Computed values

the study of a defect (r2SCAN, against HSE06's band edges) run on black ZnP2, Si_P center finished: defect formation energy E_f (E_F at midgap, most favorable chemical potentials) = 1.28 eV
r2SCAN meta-GGA run on Sr3SiO5 (P4/ncc), neutral Si vacancy, Si-rich finished: defect formation energy = 12.8 eV
r2SCAN+D4 run on 1T-ZrS2(0001) slab finished: surface energy = 0.1 J/m²
HSE06 hybrid DFT run on Ba2Lu2O5 (Pbam) finished: theoretical minimum vertical gap between the valence and conduction bands = 4.55 eV, theoretical E_g (with SOC) = 4.37 eV
r2SCAN meta-GGA run on Al2Zr5C3(0001) slab (R-3m) (remark: on the Zr side of (0001), next to Zr) finished: DFT-r2SCAN energy of side-by-side H2 dissociation products = -2.58 eV
r2SCAN+rVV10 run on In9Co2K (P6/mmm) finished: bulk modulus B = 57 GPa
r2SCAN meta-GGA run on TaHfSi (I4/mmm) finished: V/N = 18 A^3/atom
HSE06 hybrid DFT run on Hg2BeTe3 (Cmc21) finished: theoretical bandgap = 1.2 eV
r2SCAN meta-GGA run on MgCdTe2 (R3m) finished: V/N = 35 A^3/atom
DD-r2SCANH with spin-orbit coupling run on Zn2HgCa2Se5 (I-4m2) finished: offset of the lowest direct gap above the band gap computed with DD-r²SCANH = 0.00 eV
r2SCAN meta-GGA run on GaHf24Ge15 (Imm2) finished: bulk modulus B = 141 GPa
HSE06 hybrid DFT run on K4CdAs2 (R-3m) finished: theoretical bandgap = 1.2 eV